DFT results

1. Ag diffusion along the (10-11)[1-210] symmetric tilt grain boundary in hcp Ru: RPBE (remark: the same calculation in r2SCAN missed its lab check) Q ∥ [1-210] (incl. any defect formation) 3.38 eV, Q ∥ [10-1-2] (incl. any defect formation) 3.97 eV, activation energy difference relative to bulk diffusion, along the easiest direction -1.06 eV, lowest grain-boundary diffusion activation energy relative to bulk, including the segregation energy -1.37 eV
2. migration of B atoms through the bulk rhodium lattice: r2SCAN+rVV10 (remark: the same calculation in r2SCAN missed its lab check) diffusion activation energy Q, including any defect formation 2.23 eV
3. O bulk diffusion in Mo (bcc): RPBE (remark: the same calculation in r2SCAN missed its lab check; the path in the bulk is nearly flat, and its top is unsure) diffusion activation energy Q, including any defect formation 0.10 eV